| Crystal | Symmetry | Case | Method | Surface energy [J m-2] | observed |
|---|---|---|---|---|---|
| Ag | Fm-3m | (111) surface, 4.7 Å film | SCC-DFTB (tight binding) | 1.03 | Ag (Fm-3m): mean surface energy = 1.12 J/m² (solid at melting point) |